Calculated properties

formula; case; method; remark; net Ir growth per cycle (200 °C) [atoms/nm²]
(EtCp)Ir(CO)₂-based thermal Ir ALD on the Ir(111) substrate with H₂ as counter-reactant; doses: 10 Pa for 2 s then 100 Pa for 10 s, with 5 s purges; a mean-field microkinetic model on r2SCAN+rVV10//rev-vdW-DF2 (worse than guessing on published processes); "this model missed its lab check; the precursor already loosens a ligand as it lands; the model has no sink for the precursor's carbon, so any that stays limits growth; no growth of Ir, with solid C favoured; that may be false, as this functional puts deposition too far uphill"; 0.00